Calculated properties

Formula & Symmetry & System & Theory & Result \\
\hline
BaMoSbO6 & P312 & neutral native Sb interstitial (Sb_i), 27 atoms/cell & PBEsol+DMFT & maximum long-time d-shell magnetic moment in the paramagnetic phase 0.925 μB; largest instantaneous d-electron local moment 1.802 μB \\
MgRuO4 & P2/c & - & PBEsol+DMFT & maximum long-time d-shell magnetic moment in the paramagnetic phase 0.667 μB; largest instantaneous d-electron local moment 1.817 μB; quasi-particle mass in units of the bare band mass 1.523 \\
Mg3Nb6O11 & P-3m1 & Rh-for-Mg substitution (Rh_Mg) (4-fold site), 1 out of 6 & PBEsol+DMFT & maximum long-time d-shell magnetic moment in the paramagnetic phase 2.616 μB; largest instantaneous d-electron local moment 2.692 μB \\
Ni2ZrGe2 & I4/mmm & (100) surface, 3.8 Å film & PBEsol+DMFT & maximum long-time d-shell magnetic moment in the paramagnetic phase 0.056 μB; largest instantaneous d-electron local moment 0.988 μB; quasi-particle mass in units of the bare band mass 1.148 \\
VPt3Se5Te3 & P3m1 & - & PBEsol+DMFT & maximum long-time d-shell magnetic moment in the paramagnetic phase 2.076 μB; largest instantaneous d-electron local moment 2.553 μB \\
Ag2AuVS4 & I-42m & - & PBEsol+DMFT & maximum long-time d-shell magnetic moment in the paramagnetic phase 0.091 μB; largest instantaneous d-electron local moment 1.772 μB; quasi-particle mass in units of the bare band mass 1.097 \\
HfTiV2O8 & Imm2 & neutral vanadium monovacancy (v_V) (site 1 of 2), 36 atoms/cell & PBEsol+DMFT & maximum long-time d-shell magnetic moment in the paramagnetic phase 0.804 μB; largest instantaneous d-electron local moment 1.573 μB \\
YMn2Si2 & I4/mmm & - & PBEsol+DMFT & maximum long-time d-shell magnetic moment in the paramagnetic phase 1.817 μB; largest instantaneous d-electron local moment 2.536 μB \\
WPd3Cu2 & P4/mmm & (110) surface, 5.9 Å film & PBEsol+DMFT & maximum long-time d-shell magnetic moment in the paramagnetic phase 0.014 μB; largest instantaneous d-electron local moment 0.764 μB; quasi-particle mass in units of the bare band mass 1.010 \\
NbRhCoGa & F-43m & Zn-for-Ga substitution (Zn_Ga), 1 out of 8 & PBEsol+DMFT & maximum long-time d-shell magnetic moment in the paramagnetic phase 1.222 μB; largest instantaneous d-electron local moment 1.698 μB \\
Rh3CuAl4 & Pmmm & - & PBEsol+DMFT & maximum long-time d-shell magnetic moment in the paramagnetic phase 0.077 μB; largest instantaneous d-electron local moment 1.111 μB \\
Pb2TiNbO6 & Fm-3m & - & PBEsol+DMFT & maximum long-time d-shell magnetic moment in the paramagnetic phase 0.162 μB; largest instantaneous d-electron local moment 1.435 μB \\